DFT results

With DFT-HSE06, we obtain for an aluminum substitutional on lead (AlPb) (next to 2 S and 4 Te) in Pb₆SSeTe₄ [P1] (1 in 18) a computed widest band gap in the vicinity of the Fermi level of 1.140 eV and a computed HOMO-LUMO energy gap ΔEHL of 0.000 eV.